Calculated properties

Task: estimate the GGA-PBE result for InZnScO4(11-20) [No. 160] (8.6 Å film).
Answer: ionization energy 5.4 eV

Q: What does GGA-PBEsol give for ordered Si0.5Ge0.5(100) [No. 40] (3.9 Å film, hydrogen-capped)?
A: The ionization energy is 5.0 eV.